Calculated properties

Crystal  Space group  Functional  ε′(633 nm)  Imaginary dielectric function ε<sub>2</sub>(633 nm)
HoHg<sub>2</sub>  P6/mmm  DFT (r2SCAN)  -4.2  18